Simulation summary

SevenNet-l3i5 (machine-learned potential) run on Cu₂HfS₃ (P2₁/m, monoclinic) finished: bulk modulus B0 = 49 GPa